Simulation summary

compound  system  theory  remark  log base 10 of the number of barrier crossings per second per open site from the gas at 25 °C and 1 Torr  log base 10 of the number of barrier crossings per second per open site from the gas at 250 °C and 1 Torr  log base 10 of the number of barrier crossings per second per open site from the gas at 600 °C and 1 Torr  log10 of the elementary-step rate constant in s⁻¹ from the adsorbed state at T = 25 °C  log10 of the elementary-step rate constant in s⁻¹ from the adsorbed state at T = 250 °C  log10 of the elementary-step rate constant in s⁻¹ from the adsorbed state at T = 600 °C
amorphous SiO2 surface with 1.4 free OH/nm²  etch step (*O)2SiF2 + HCl(g) → (*O)SiClF2 + *OH (HCl breaking the Si-O back bond; once the site has reacted with 1 HF), attack on the 1.59 Å bond of the Si with pre-reaction bonds to F (1.58, 1.58 Å) and O (1.59, 1.61 Å), in a cell of 1.45 nm²  transition-state theory on HSE06-D3(BJ)//r2SCAN+rVV10 with a ωB97M-V cluster correction  r2SCAN+rVV10 missed its lab check on barriers; one patch of a glass that a learned potential made; one site of one small amorphous model; the surface is metastable, as it has a lower form  -16.8  -9.0  -4.7  -12.3  -2.2  3.1